Calculated properties

At the HSE06 level, PoAlGaS4 (I-4) shows a calculated direct gap Eg,dir of 2.904 eV.

At the optB86b-vdW level, ordered Cs0.75K0.25AgO (P1) shows a calculated direct gap Eg,dir of 1.516 eV.

At the HSE06+D3 level, chlorogermane (Cmc2_1) (at a pressure of 1.5 GPa) shows a calculated direct gap Eg,dir of 6.147 eV.

According to PBEsol, HgSnS (Pmn2_1) has a calculated direct gap Eg,dir of 0.805 eV.

At the TASK level, Cd2ZnSeTe2 (I-4m2) shows a calculated direct gap Eg,dir of 1.906 eV.

At the HISS level, InGaAs2 (Cm) shows a calculated direct gap Eg,dir of 1.096 eV. Measurements on Ga0.5In0.5As (alloy, F-43m) find a band gap of 0.75 eV.

At the r²SCAN+rVV10 level, Mo3Se4TeS (Cm) shows a calculated direct gap Eg,dir of 0.414 eV.

According to r2SCAN, Zn2GaNO2 (Cmc2_1) has a calculated direct gap Eg,dir of 1.573 eV.